Calculated properties

Formula, Symmetry, Case, Theory, "Shortest Co–Se bond length, q = +1 [Å]", "Co off-site displacement, q = +1 [Å]", "Shortest Co–Se bond length, q = 0 [Å]", "Co off-site displacement, q = 0 [Å]", "Shortest Co–Se bond length, q = -1 [Å]", "Co off-site displacement, q = -1 [Å]"
MgZnSe2, P-4m2, "Co on Zn's site, an ordered alloy", r2SCAN+rVV10, 2.38, 0.01, 2.44, 0.01, 2.42, 0.13